DFT results

Task: estimate the r²SCAN result for an interstitial iodine atom (I_i) in Zr6C3O2 (No. 12).
Answer: Eb of one added I atom -4.99 eV, change in cell volume induced by one extra iodine atom 28.1 Å3 and total magnetic moment of the cell with one extra I atom relative to the pristine cell 0.00 μ_B